Task: estimate the harmonic transition-state theory on r2SCAN+rVV10//rev-vdW-DF2 result for the reaction Al(N(CH3)2)2* → Al(N(CH3)2)* + N(CH3)2* on Al-terminated θ-CuAl2(001) (remark: the same calculation in rev-vdW-DF2 missed its lab check on barriers; the surface itself rearranges).
Answer: log10(k1/s⁻¹), forward step, T = 200 °C 5.5, log10(k1/s⁻¹), forward step, T = 300 °C 6.9, log10(k1/s⁻¹), forward step, T = 400 °C 7.8 and log10 of the reverse reaction rate per site in s⁻¹ at unit coverages and 300 °C 7.2

Q: What does harmonic transition-state theory on RPBE//rev-vdW-DF2 give for the reaction CHCCHCHCHCHO* + O* → CHCCHCCHCHO* + OH* on Ru(0001)?
A: The log₁₀(k1/s⁻¹), forward step, per site with θ = 1 for each adsorbed reactant, T = 200 °C is -2.1, the log₁₀(k1/s⁻¹), forward step, per site with θ = 1 for each adsorbed reactant, T = 300 °C is 0.6, the log₁₀(k1/s⁻¹), forward step, per site with θ = 1 for each adsorbed reactant, T = 400 °C is 2.5 and the log10 of the reverse reaction rate per site in s⁻¹ at unit coverages and 300 °C is 3.5.

Task: estimate the harmonic transition-state theory on rev-vdW-DF2 result for the reaction SiH2CH3* → SiHCH3* + H* on Ru/Si-terminated CsCl-type RuSi(110) (remark: this method missed its lab check on barriers).
Answer: log10(k1/s⁻¹), forward step, T = 200 °C 8.3, log10(k1/s⁻¹), forward step, T = 300 °C 9.2, log10(k1/s⁻¹), forward step, T = 400 °C 9.9 and log10 of the reverse reaction rate per site in s⁻¹ at unit coverages and 300 °C 10.3

Q: What does harmonic transition-state theory on optB88-vdW//rev-vdW-DF2 give for cyclo[C(CH2CH3)CH2CH2CHCHCH]* → cyclo[C(CH2CH3)CH2CHCHCHCH]* + H* on Mo(110) (remark: the same calculation in rev-vdW-DF2 missed its lab check on barriers)?
A: The log10(k1/s⁻¹), forward step, T = 200 °C is 11.9, the log10(k1/s⁻¹), forward step, T = 300 °C is 12.2, the log10(k1/s⁻¹), forward step, T = 400 °C is 12.3, the log10 of the reverse reaction rate per site in s⁻¹ at unit coverages and 300 °C is 6.5 and the log10 of the reaction probability per incident gas molecule at 300 °C is 0.0.

Task: estimate the harmonic transition-state theory on optB88-vdW//rev-vdW-DF2 result for the reaction Ru(CH3C(CH2)CH3)Cl(CO)3* → RuCl(CO)3* + CH3C(CH2)CH3* on Al-terminated RuAl(100) (remark: the same calculation in rev-vdW-DF2 missed its lab check on barriers; only an estimate, as no saddle converged).
Answer: log10(k1/s⁻¹), forward step, T = 200 °C 11.4, log10(k1/s⁻¹), forward step, T = 300 °C 11.9, log10(k1/s⁻¹), forward step, T = 400 °C 12.2 and log10 of the reverse reaction rate per site in s⁻¹ at unit coverages and 300 °C 5.8

Q: What does harmonic transition-state theory on RPBE//rev-vdW-DF2 give for CCHCHCCHC(a) → CCHCHC(a) + CHC(a) on the Si-terminated (111) surface of TiSi2 with the C54 structure (remark: the surface itself rearranges)?
A: The log10(k1/s⁻¹), forward step, T = 200 °C is -5.7, the log10(k1/s⁻¹), forward step, T = 300 °C is -2.3, the log10(k1/s⁻¹), forward step, T = 400 °C is 0.1 and the log10 of the reverse reaction rate per site in s⁻¹ at unit coverages and 300 °C is 3.2.

Task: estimate the harmonic transition-state theory on r2SCAN+rVV10//rev-vdW-DF2 result for the reaction Zr(CH3NCH2)(N(CH3)2)3* → Zr(N(CH3)2)3* + CH3NCH2* on Si-terminated ZrSi2(021) (axes c < a < b) (remark: the same calculation in rev-vdW-DF2 missed its lab check on barriers).
Answer: log10(k1/s⁻¹), forward step, T = 200 °C -1.4, log10(k1/s⁻¹), forward step, T = 300 °C 1.3, log10(k1/s⁻¹), forward step, T = 400 °C 3.1 and log10 of the reverse reaction rate per site in s⁻¹ at unit coverages and 300 °C 2.0

Task: estimate the harmonic transition-state theory on r2SCAN+rVV10//rev-vdW-DF2 result for the elementary step OC(O)C(O)CC(O)O* + * → CC(O)C(O)O* + CO2* on Cu(111) (remark: the same calculation in rev-vdW-DF2 missed its lab check on barriers).
Answer: log10(k1/s⁻¹), forward step, T = 200 °C 4.6, log10(k1/s⁻¹), forward step, T = 300 °C 6.2, log10(k1/s⁻¹), forward step, T = 400 °C 7.3 and log10 of the reverse reaction rate per site in s⁻¹ at unit coverages and 300 °C 7.5

Task: estimate the harmonic transition-state theory on optB88-vdW//rev-vdW-DF2 result for the reaction Rh(acac)2* + O* → Rh(acac)* + CH3C(O)2CHC(CH3)O* on Rh(211) (acac: acetylacetonate) (remark: the same calculation in rev-vdW-DF2 missed its lab check on barriers; DFT didn't follow the whole path; further bonds break past the saddle).
Answer: log₁₀(k1/s⁻¹), forward step, per site with θ = 1 for each adsorbed reactant, T = 200 °C -5.8, log₁₀(k1/s⁻¹), forward step, per site with θ = 1 for each adsorbed reactant, T = 300 °C -2.5, log₁₀(k1/s⁻¹), forward step, per site with θ = 1 for each adsorbed reactant, T = 400 °C -0.2 and log10 of the reverse reaction rate per site in s⁻¹ at unit coverages and 300 °C 4.4

Task: estimate the harmonic transition-state theory on rev-vdW-DF2 result for CNH2(a) → NH2(a) + C(a) on the tungsten (110) surface (remark: this method missed its lab check on barriers).
Answer: log10(k1/s⁻¹), forward step, T = 200 °C 4.1, log10(k1/s⁻¹), forward step, T = 300 °C 5.7, log10(k1/s⁻¹), forward step, T = 400 °C 6.9 and log10 of the reverse reaction rate per site in s⁻¹ at unit coverages and 300 °C -2.1

Q: What does harmonic transition-state theory on r2SCAN+rVV10//rev-vdW-DF2 give for the reaction Mo(C6H6)2* → Mo(cyclo[CCHCHCHCHCH])(C6H6)* + H* on Si-terminated Mo3Si(110) (remark: the same calculation in rev-vdW-DF2 missed its lab check on barriers; the barrier may be too low, as DFT didn't follow the whole path)?
A: The log10(k1/s⁻¹), forward step, T = 200 °C is 6.1, the log10(k1/s⁻¹), forward step, T = 300 °C is 7.2, the log10(k1/s⁻¹), forward step, T = 400 °C is 7.9, the log10 of the reverse reaction rate per site in s⁻¹ at unit coverages and 300 °C is -5.4 and the log10 of the reaction probability per incident gas molecule at 300 °C is -0.3.

Task: estimate the harmonic transition-state theory on RPBE//rev-vdW-DF2 result for the reaction SiH2N(C(CH3)(NCH(CH3)2))(CH(CH3)2)* → SiHN(C(CH3)(NCH(CH3)2))(CH(CH3)2)* + H* on Ni/Si-terminated NiSi(010) (axes b < a < c).
Answer: log10(k1/s⁻¹), forward step, T = 200 °C 8.1, log10(k1/s⁻¹), forward step, T = 300 °C 9.0, log10(k1/s⁻¹), forward step, T = 400 °C 9.7 and log10 of the reverse reaction rate per site in s⁻¹ at unit coverages and 300 °C 8.6

Task: estimate the harmonic transition-state theory on r2SCAN+rVV10//rev-vdW-DF2 result for the splitting of adsorbed CH3 into adsorbed CH2 and one hydrogen adatom on the nitrogen-terminated (10-11) plane of epsilon-phase TaN (remark: the same calculation in rev-vdW-DF2 missed its lab check on barriers).
Answer: log10(k1/s⁻¹), forward step, T = 200 °C 7.0, log10(k1/s⁻¹), forward step, T = 300 °C 7.9, log10(k1/s⁻¹), forward step, T = 400 °C 8.5 and log10 of the reverse reaction rate per site in s⁻¹ at unit coverages and 300 °C 2.3

Q: What does harmonic transition-state theory on rev-vdW-DF2 give for the reaction CH2CHCH* → CH2CCH* + H* on Al/Rh-terminated RhAl(110) (remark: this method missed its lab check on barriers)?
A: The log10(k1/s⁻¹), forward step, T = 200 °C is 5.6, the log10(k1/s⁻¹), forward step, T = 300 °C is 6.9, the log10(k1/s⁻¹), forward step, T = 400 °C is 7.9 and the log10 of the reverse reaction rate per site in s⁻¹ at unit coverages and 300 °C is 2.0.

Task: estimate the harmonic transition-state theory on r2SCAN+rVV10//rev-vdW-DF2 result for the SiN(CH3)2* + H* → HN(CH3)2* + Si* step on the Si-terminated (10-12) facet of TaSi2 (remark: the same calculation in rev-vdW-DF2 missed its lab check on barriers; the saddle is only one stage's, and another may be higher; DFT didn't follow the whole path).
Answer: log₁₀(k1/s⁻¹), forward step, per site with θ = 1 for each adsorbed reactant, T = 200 °C -5.0, log₁₀(k1/s⁻¹), forward step, per site with θ = 1 for each adsorbed reactant, T = 300 °C -1.8, log₁₀(k1/s⁻¹), forward step, per site with θ = 1 for each adsorbed reactant, T = 400 °C 0.5 and log10 of the reverse reaction rate per site in s⁻¹ at unit coverages and 300 °C 2.9

Q: What does harmonic transition-state theory on rev-vdW-DF2 give for the reaction NbH3Cp2* → NbH2Cp2* + H* on Si-terminated NbSi2(10-12) precovered with 4.9 I per nm² (2.05 nm² cell) (remark: this method missed its lab check on clean surfaces' barriers; the surface itself rearranges; the barrier may be far too high, as the path may not begin at the reactant's lowest pose; the layer rearranges into a higher form than its reference, and a lower one may exist; may be too fast, as any rise to the separated fragments isn't counted)?
A: The log10(k1/s⁻¹), forward step, T = 200 °C is -7.4, the log10(k1/s⁻¹), forward step, T = 300 °C is -4.1 and the log10(k1/s⁻¹), forward step, T = 400 °C is -1.8.

Task: estimate the harmonic transition-state theory on optB88-vdW//rev-vdW-DF2 result for TiBr4* + AlCl2* -> AlBrCl2* + TiBr3* on γ-TiAl(110) with Al termination (remark: the same calculation in rev-vdW-DF2 missed its lab check on barriers).
Answer: log₁₀(k1/s⁻¹), forward step, per site with θ = 1 for each adsorbed reactant, T = 200 °C 8.6, log₁₀(k1/s⁻¹), forward step, per site with θ = 1 for each adsorbed reactant, T = 300 °C 9.2, log₁₀(k1/s⁻¹), forward step, per site with θ = 1 for each adsorbed reactant, T = 400 °C 9.7 and log10 of the reverse reaction rate per site in s⁻¹ at unit coverages and 300 °C 10.4

Q: What does harmonic transition-state theory on rev-vdW-DF2 give for Al(CH3CH(CH3)O)Cl_ads → Al(CH3CH(CH3)O)_ads + Cl_ads on Al3Ti(110) (Al termination) (remark: this method missed its lab check on barriers)?
A: The log10(k1/s⁻¹), forward step, T = 200 °C is 3.4, the log10(k1/s⁻¹), forward step, T = 300 °C is 5.0, the log10(k1/s⁻¹), forward step, T = 400 °C is 6.2 and the log10 of the reverse reaction rate per site in s⁻¹ at unit coverages and 300 °C is 11.9.

Task: estimate the harmonic transition-state theory on optB88-vdW//rev-vdW-DF2 result for the decomposition of surface-bound C2H4 to surface-bound CH2CH and hydrogen adatom on Ir(111) (remark: the same calculation in rev-vdW-DF2 missed its lab check on barriers).
Answer: log10(k1/s⁻¹), forward step, T = 200 °C 9.6, log10(k1/s⁻¹), forward step, T = 300 °C 10.1, log10(k1/s⁻¹), forward step, T = 400 °C 10.5, log10 of the reverse reaction rate per site in s⁻¹ at unit coverages and 300 °C 8.5 and log10 of the reaction probability per incident gas molecule at 300 °C 0.0

Task: estimate the harmonic transition-state theory on optB88-vdW//rev-vdW-DF2 result for the reaction (Cp)* → CHCHCHCHCH* on Si-terminated NiSi2(111) (remark: the same calculation in rev-vdW-DF2 missed its lab check on barriers).
Answer: log10(k1/s⁻¹), forward step, T = 200 °C -5.1, log10(k1/s⁻¹), forward step, T = 300 °C -2.1, log10(k1/s⁻¹), forward step, T = 400 °C 0.0 and base-10 logarithm of the reverse reaction rate constant in s⁻¹ at 300 °C 1.9

Task: estimate the harmonic transition-state theory on RPBE//rev-vdW-DF2 result for the reaction SiH3CH2CHCH2* → SiH2CH2CHCH2* + H* on Ni-terminated δ-Ni2Si(100) (axes b < a < c) (remark: it probably has a faster way to split).
Answer: log10(k1/s⁻¹), forward step, T = 200 °C 12.9, log10(k1/s⁻¹), forward step, T = 300 °C 13.0, log10(k1/s⁻¹), forward step, T = 400 °C 13.0, log10 of the reverse reaction rate per site in s⁻¹ at unit coverages and 300 °C 11.2 and log10 of the reaction probability per incident gas molecule at 300 °C 0.0

Task: estimate the harmonic transition-state theory on r2SCAN+rVV10//rev-vdW-DF2 result for on Co(0001), the step Co(CH3CH(CH2)NC(CH3)NCH(CH3)CH3)(a) → Co(a) + CH3CH(CH2)NC(CH3)NCH(CH3)CH3(a) (remark: the same calculation in rev-vdW-DF2 missed its lab check on barriers; its magnetic state may differ from rev-vdW-DF2's).
Answer: log10(k1/s⁻¹), forward step, T = 200 °C 2.5, log10(k1/s⁻¹), forward step, T = 300 °C 4.2, log10(k1/s⁻¹), forward step, T = 400 °C 5.4 and log10 of the reverse reaction rate per site in s⁻¹ at unit coverages and 300 °C 4.4

Task: estimate the harmonic transition-state theory on optB88-vdW//rev-vdW-DF2 result for the reaction Hf(N(CH3)2)2(NH2)* → Hf(HN(CH3)2)(N(CH3)2)(NH)* on Hf/N-terminated HfN(100) (remark: the same calculation in rev-vdW-DF2 missed its lab check on barriers; the program warned about an electronic state).
Answer: log10(k1/s⁻¹), forward step, T = 200 °C 3.3, log10(k1/s⁻¹), forward step, T = 300 °C 5.3, log10(k1/s⁻¹), forward step, T = 400 °C 6.7 and base-10 logarithm of the reverse reaction rate constant in s⁻¹ at 300 °C 8.0

Task: estimate the harmonic transition-state theory on optB88-vdW//rev-vdW-DF2 result for *MoOBr2 → *MoBr2 + *O on t-MoSi2(112) (tetragonal phase, Si-terminated) (remark: the same calculation in rev-vdW-DF2 missed its lab check on barriers).
Answer: log10(k1/s⁻¹), forward step, T = 200 °C 9.7, log10(k1/s⁻¹), forward step, T = 300 °C 10.2, log10(k1/s⁻¹), forward step, T = 400 °C 10.6 and log10 of the reverse reaction rate per site in s⁻¹ at unit coverages and 300 °C 4.9